InSiO<sub>3</sub> (P-31m); LAK; m<sub>e</sub>*: 0.36 mₑ
YSbO<sub>4</sub> (I4<sub>1</sub>/amd); mBJ; m<sub>e</sub>*: 0.55 mₑ
RbKSc2S4 (P-6m2); TM; m<sub>e</sub>*: 0.67 mₑ
MgCN2 (R-3m), -1% biaxial strain in the (11-20) plane; LDA (remark: doubtful); m<sub>e</sub>*: 0.93 mₑ